BaNi$_2$SbAs in No. 107
functional: PBEsol+DMFT
highest long-lived on-site d-electron moment in the paramagnetic (PM) phase: 0.072 μB
largest unscreened (instantaneous) d-shell local moment: 0.975 μB
m*/m$_{band}$: 1.262

TiO$_2$ (titania) in No. 33
functional: PBEsol+DMFT
highest long-lived on-site d-electron moment in the paramagnetic (PM) phase: 0.000 μB
largest unscreened (instantaneous) d-shell local moment: 1.194 μB

ZrTiBSe in No. 187
functional: PBEsol+DMFT
highest long-lived on-site d-electron moment in the paramagnetic (PM) phase: 0.111 μB
largest unscreened (instantaneous) d-shell local moment: 1.554 μB
m*/m$_{band}$: 1.095

NiPt$_5$Fe$_2$ intermetallic in No. 139, -1.2% (001) biaxial strain
functional: PBEsol+DMFT
highest long-lived on-site d-electron moment in the paramagnetic (PM) phase: 2.846 μB
largest unscreened (instantaneous) d-shell local moment: 2.999 μB